* triclinic C₂₀H₂₀CoN₂O₈ in P-1: r2SCAN+rVV10 highest phonon frequency 3570 cm-1, highest longitudinal phonon frequency at gamma 3567 cm-1, mean phonon frequency 1108 cm-1, Debye temperature of the mean phonon frequency 2126 K, widest phonon gap 1217 cm-1, zero point energy 206.1 meV/atom